DFT results

ωB97X-D3(BJ) predicts that the silylation channel of the gas-phase NiCl2 + Si2Cl6 reaction leading to Ni(SiCl3)Cl + SiCl4 has a length of the reacting Ni–Cl bond in the first reactant of 2.07 Å, a Mayer bond order in reactant 1 of the Ni–Cl bond involved in the reaction of 1.15, a Hirshfeld atomic charge on nickel in reactant 1 of 0.41 e, an interatomic distance of the second reactant's Si–Si bond involved in the reaction of 2.31 Å, a Mayer bond order (MBO) of the second reactant's reacting Si–Si bond of 0.90 and a q_Hirshfeld(Si) at the reaction site in reactant 2 of 0.24 e.

ωB97X-D3(BJ) gives the transition state of the gas-phase ligand exchange NiH(tmeda)Cl + AlH3 → NiH2(tmeda) + AlH2Cl (singlet path, step 2 of 2; tmeda: tetramethylethylenediamine) an interatomic distance R(Ni-Cl) for the bond cleaved during the reaction of 2.44 Å, a nickel-chlorine bond order from Mayer analysis for the bond that the reaction breaks of 0.30, an interatomic distance R(Al-H) for the bond cleaved during the reaction of 1.73 Å, an aluminum-hydrogen bond order from Mayer analysis for the bond that the reaction breaks of 0.42, a Ni–H separation for the bond created by the reaction of 1.52 Å and a Mayer bond order (MBO) of the Ni–H bond created during the reaction of 0.51.